| compound | case | functional | shortest Cu-Rh distance [Å] | Bader charge of the Cu solute [e] | expansion normal to the boundary, relative to the clean one [Å] |
|---|---|---|---|---|---|
| Cu at the Σ5 (210)[001] symmetric tilt grain boundary in fcc Rh | solute in place of Rh, solute density per area 1.24 nm⁻² | r2SCAN meta-GGA | 2.36 | 0.20 | -0.03 |